{"formula": "one Na atom on free-standing monolayer 1H-WSe2 with a vacancy of one W and all its six Se neighbours", "xc": "HSE06+rVV10 on r2SCAN+rVV10 geometries", "remark": "the same calculation in r2SCAN+rVV10 missed its lab check; the empty opening is metastable", "maximum binding energy over all sites, relative to the free atom (positive = bound) [eV]": 3.12, "saddle-point energy for permeation relative to the free atom [eV]": -2.91, "energy of the lowest-energy site referenced to the adatom on the pristine sheet [eV]": -2.39, "relative energy of the pass-through transition state (zero: adatom on pristine sheet) [eV]": -2.18}
{"formula": "4H-carborundum", "case": "vacancy–As defect pair (V_C–As_Si), 4H structure, net charge -1, at the C position with 4 Si atoms 1.89 Å away and the Si position with 4 C atoms 1.89 to 1.90 Å away", "xc": "r²SCAN", "remark": "such values missed their lab check; the frozen core may make Si's shifts 10 to 20% too large", "defect-induced change in the 2p binding energy of one silicon atom 2.0 Å from the center of the defect (initial-state model, relative to the perfect crystal) [eV]": -0.26, "initial-state contribution to the Si 2p XPS binding-energy shift from the pristine crystal, averaged over 2 atoms 2.3 Å from the defect centre [eV]": -0.84, "defect-induced change in the 2p binding energy of one silicon atom 3.0 Å from the center of the defect (initial-state model, relative to the perfect crystal) [eV]": -0.47, "initial-state ΔE_B(Si 2p), defective minus perfect crystal, for a single atom 3.2 Å from the defect centre (lower signed value of 2 site types there) [eV]": -0.43, "initial-state ΔE_B(Si 2p) w.r.t. perfect crystal (avg. of 2 atoms at r = 3.2 Å from defect center, higher-valued of 2 site types at this r) [eV]": -0.28, "defect-induced change in the 2p binding energy of one silicon atom 3.9 Å from the center of the defect (initial-state model, relative to the perfect crystal) [eV]": -0.48}
{"formula": "NiAl (nickel monoaluminide)", "sg": "Pm-3m", "case": "Br_i diffusion", "xc": "PBEsol on rescaled r2SCAN geometries", "remark": "not checked against measurements; the small cell strains the interstitial, raising its energy; the small cell strains the saddle, raising its energy", "activation barrier for 3D migration neglecting zero-point vibrational energy [eV]": 0.38, "migration energy E_m for three-dimensional diffusion including r2SCAN ZPE [eV]": 0.37}
{"formula": "a-In–Ga–Zn–O with cation ratio In:Ga:Zn = 4:2:3", "case": "Zn atom (neighbours O at 1.90, 1.91, 2.07 and 2.42 Å; nearest metal Zn at 2.85 Å; 2.22 Å from the defect) at an O vacancy (charge +1; the missing O was bonded to 1 In, 1 Ga and 2 Zn; nearest metals Ga at 1.9 Å, Zn at 2.2 Å, Zn at 2.2 Å, In at 2.9 Å and Ga at 3.2 Å)", "xc": "LAK on r2SCAN geometries", "remark": "a learned potential made the glass; this form is never the stable one in HSE06", "l = 0 component of the spin population in the atom's PAW augmentation sphere [electrons]": 0.008, "α minus β p-electron population in the atom's PAW sphere [electrons]": 0.018, "on-site d spin population (PAW sphere) [electrons]": 0.011}
{"formula": "the reaction CH3CC* → CH2CC* + H* on Al-terminated Al3Ta(110)", "xc": "r2SCAN+rVV10//rev-vdW-DF2", "remark": "not checked against measurements", "reaction energy for separately adsorbed reactants and products [eV]": 0.60}
{"formula": "Ca-substituted polar orthorhombic Hf0.5Zr0.5O2 with Ca on 3.12% of cation sites and 1.56% of the O sites vacant to compensate it", "case": "(001) film, +1% biaxial strain, one Zr16Hf15CaO63 SQS, lowest-barrier unconstrained switching path found, 32 f.u.", "xc": "r2SCAN+rVV10", "remark": "not checked against measurements; the path passes a structure below both polar states", "barrier height for polarization switching [meV per formula unit]": 27.8}
{"formula": "iPr-dad adsorbed on Ni-terminated δ-Ni2Si(100) (axes b < a < c)", "case": "iPr-dad: 1,4-diisopropyl-1,4-diazabutadiene", "xc": "optB88-vdW//rev-vdW-DF2", "remark": "the same calculation in rev-vdW-DF2 missed its lab check on binding energies", "harmonic Gibbs free energy of adsorption at 10 Pa and 200 °C [eV]": -1.06, "harmonic Gibbs free energy of adsorption at 10 Pa and 300 °C [eV]": -0.74, "harmonic Gibbs free energy of adsorption at 10 Pa and 400 °C [eV]": -0.42}
{"formula": "a-In–Ga–Zn–O with cation ratio In:Ga:Zn = 1:1:4", "case": "O atom (neighbours Ga at 1.84 Å (which has 4 O), Zn at 1.99 Å (4 O), Zn at 2.02 Å (4 O)), pristine, quenched model 1, 1 eV broadening, energies calibrated against the measured ZnO peak", "xc": "r2SCAN with half a core hole", "remark": "such values missed their lab check; a learned potential made the glass", "X-ray absorption onset E_onset at the O K edge (0.25 Mb criterion) [eV]": 531.74, "spectral centroid E_c of the oxygen K-edge absorption in the range 528 to 548 eV [eV]": 538.98, "O K-edge NEXAFS peak position (1st of 4) [eV]": 534.3, "O K-edge NEXAFS peak energy (2nd peak out of 4) [eV]": 536.9, "O K-edge absorption peak energy (3rd of 4 peaks) [eV]": 538.9, "O K-edge XAS peak position (4th of 4 peaks) [eV]": 542.8}
{"formula": "isolated neutral He–Ru diatomic system", "case": "lowest electronic state found, head-on collision, vs. center-of-mass energy", "xc": "scalar-relativistic r2SCAN", "remark": "not checked against measurements", "closest-approach distance at 1000 eV [Å]": 0.2678, "closest-approach distance at 3000 eV [Å]": 0.1505}
{"formula": "bare germanium (001) wafer surface, 2×1 reconstructed", "case": "reaction C2H4(g) → C2H4* (addition to dangling bonds; one C atom bonds to each site) at neighbouring atoms of two dimers in one row (bare Ge and bare Ge), in-plane supercell area 2.56 nm²", "xc": "r2SCAN+rVV10", "remark": "this method missed its lab check on barriers", "ΔE‡ (from the adsorbed state) [eV]": 0.36, "TS energy vs. separated reactants [eV]": -0.38, "reverse reaction barrier [eV]": 0.82}
{"formula": "Ru adatom on Ru(0001) at a B step with a triangular microfacet and Ge at every third edge site", "xc": "RPBE", "remark": "the same calculation in r2SCAN+rVV10 missed its lab check on barriers; the adatom is metastable, as it's lower once it enters or rearranges the surface; functionals disagree on its spin; the added element's arrangement is assumed", "terrace hopping barrier, upper terrace [eV]": 0.785, "E_d for hopping along the lower side of the step edge [eV]": 0.648, "descent saddle-point energy for the hop mechanism, relative to the upper-edge adsorption site [eV]": 0.546, "E_ES (hopping), descent saddle relative to terrace saddle [eV]": 0.187, "push-out barrier for step descent, from the upper edge [eV]": 0.092, "saddle-point energy for step descent by exchange relative to the terrace-diffusion saddle point [eV]": -0.267}
{"formula": "Ti2N (dititanium nitride)", "sg": "P42/mnm", "case": "Pt diffusing by the vacancy mechanism, substitutional on the Ti site, paired with V_Ti", "xc": "r²SCAN", "magnetic moment of Pt at the transition state [μB]": 0.0, "transition-state relaxation volume [Å^3]": -0.5, "shortest Pt–N separation in the transition-state geometry [Å]": 2.09, "shortest Pt–Ti separation in the transition-state geometry [Å]": 2.66}